Calculated properties

BeCd2ZnS4 in R3m, (11-20) facet, 3.8 Å thick by vdW-DF2 => VBM depth below vacuum 6.6 eV
CaTi2N3 in Immm, (010) facet, 8.3 Å thick by mBEEF => vacuum work function 2.9 eV
MnCr2SnO6 in R3, Fe_Cr (site 2 of 2), on 1 of 8 sublattice sites by r2SCAN+rVV10 => net spin magnetic moment per cell 6 μ_B, maximum local spin moment 4.258 μ_B
SrLa2Bi9 in P4/mmm, V_Bi^× (site 3 of 4), pure-element reservoirs, 24-atom supercell by vdW-DF2 (remark: doubtful: it includes the strain energy of another functional's geometry) => E_f -0.1 eV
SnS2 in I41/amd, As substituting for S, 1 in 16 by r2SCAN0 (remark: doubtful) => net spin magnetic moment per cell 1 μ_B
Ta2PtAl3 in P63/mmc by BEEF-vdW => 589 nm reflectivity 49.93 %, optical constant n at 589 nm 3.682, extinction coefficient κ (λ = 589 nm) 2.738, optical constant n at 193 nm 1.935, extinction coefficient κ (λ = 193 nm) 2.626
trirutile Ta2VO6, Nb_V, on 1 of 4 sublattice sites by GAM (remark: not the ground state) => net spin magnetic moment per cell 8.009 μ_B, maximum local spin moment 2.467 μ_B
Fe9AlGa2 in Immm by GGA-PBEsol => mean density of states in a window of roughly ±0.4 eV centred on E_F 1.003 states/eV per atom, near-E_F spin polarization -22.84 %, polycrystalline shear modulus in the Voigt-Reuss-Hill approximation 78.83 GPa, Hill Young's modulus E_H 209.0 GPa, highest zone-center phonon frequency of the computed cell 374.6 cm-1, maximum local spin moment 2.398 μ_B